Computed values

a (100)-oriented CsAuS surface [Cmcm, no. 63] (10.4 Å film) was studied in r2SCAN meta-GGA, where its mean distance to the nearest neighbour equals 2.716 Å, its distance between the film's outermost nuclei equals 7.009 Å and its shortest distance between two atoms equals 2.318 Å.
The (001) surface of Ba2TaN3 [C2/c] (19.7 Å film) was studied in HSE06 hybrid DFT, where its mean distance to the nearest neighbour equals 2.186 Å, its distance between the film's outermost nuclei equals 18.21 Å and its shortest distance between two atoms equals 1.875 Å.
Within r2SCAN meta-GGA, a (11-20)-oriented Ti₂GeN surface [R-3m, no. 166] (4.5 Å film) is found to have a mean distance to the nearest neighbour of 2.162 Å, a distance between the film's outermost nuclei of 2.948 Å and a shortest distance between two atoms of 1.967 Å.
Within HSE06 hybrid DFT, a (100)-oriented calcium hexafluorotitanate surface [C2/m, no. 12] (4.1 Å film) is found to have a mean distance to the nearest neighbour of 1.910 Å, a distance between the film's outermost nuclei of 3.592 Å and a shortest distance between two atoms of 1.796 Å.
A slab model of the (100) surface of MoAl (about 8 Å thick, with Ti for the outermost Al) was studied in DFT (PBEsol), where its mean distance to the nearest neighbour equals 2.600 Å, its height between the outermost atoms equals 6.445 Å and its distance from a replaced site to the nearest atom of the rest of the film equals 2.510 Å.
a (0001)-oriented Sc₄Pd₂Ag surface [R-3m, no. 166] (14.8 Å film) was studied in r2SCAN meta-GGA, where its mean distance to the nearest neighbour equals 2.798 Å, its distance between the film's outermost nuclei equals 13.18 Å and its shortest distance between two atoms equals 2.769 Å.
Within DFT (PBEsol), a slab model of the (001) surface of Mg₃PdIn (about 9 Å thick (on the ordered crystal's own axes), with Tl for the outermost In) is found to have a mean distance to the nearest neighbour of 2.736 Å, a height between the outermost atoms of 6.971 Å and a distance from a replaced site to the nearest atom of the rest of the film of 2.997 Å.
Within r2SCAN meta-GGA, the (100) surface of CaRuAsF [P4/nmm] (8.1 Å film) is found to have a mean distance to the nearest neighbour of 2.337 Å, a distance between the film's outermost nuclei of 6.330 Å and a shortest distance between two atoms of 2.278 Å.
a (100)-oriented TaNb₃Mo surface [P-1, no. 2] (10.3 Å film) was studied in r2SCAN meta-GGA, where its mean distance to the nearest neighbour equals 2.710 Å, its distance between the film's outermost nuclei equals 8.870 Å and its shortest distance between two atoms equals 2.582 Å.
a (010)-oriented MgZr₃Pt₂PdIn₂ surface [Amm2, no. 38] (19.6 Å film) was studied in r2SCAN meta-GGA, where its mean distance to the nearest neighbour equals 2.717 Å, its distance between the film's outermost nuclei equals 17.89 Å and its shortest distance between two atoms equals 2.588 Å.
A (110) film of ScHfZn2 (about 9 Å thick, with Y for the outermost Hf) was studied in DFT (PBEsol), where its mean distance to the nearest neighbour equals 2.804 Å, its height between the outermost atoms equals 7.626 Å and its distance from a replaced site to the nearest atom of the rest of the film equals 2.969 Å.
Within r2SCAN meta-GGA, a (11-20)-oriented MgLaPdAg surface [R3m, no. 160] (4.6 Å film) is found to have a mean distance to the nearest neighbour of 2.773 Å, a distance between the film's outermost nuclei of 3.228 Å and a shortest distance between two atoms of 2.660 Å.
Within r2SCAN meta-GGA, a (11-20)-oriented Ta₄AuSiC₂ surface [P-6m2, no. 187] (6.3 Å film) is found to have a mean distance to the nearest neighbour of 2.226 Å, a distance between the film's outermost nuclei of 5.079 Å and a shortest distance between two atoms of 2.037 Å.
Within r2SCAN meta-GGA, a (110)-oriented Ga₂GeS surface [I-42d, no. 122] (11.9 Å film) is found to have a mean distance to the nearest neighbour of 2.401 Å, a distance between the film's outermost nuclei of 10.93 Å and a shortest distance between two atoms of 2.349 Å.
Within r2SCAN meta-GGA, the (110) surface of Ba2MgSO6 [Fm-3m] (5.5 Å film) is found to have a mean distance to the nearest neighbour of 1.922 Å, a distance between the film's outermost nuclei of 4.856 Å and a shortest distance between two atoms of 1.541 Å.
Within DFT (PBEsol), a (100)-oriented In₂AlSb₃ surface [Pmmn, no. 59] (5.0 Å film) is found to have a mean distance to the nearest neighbour of 2.909 Å, a distance between the film's outermost nuclei of 3.971 Å and a shortest distance between two atoms of 2.860 Å.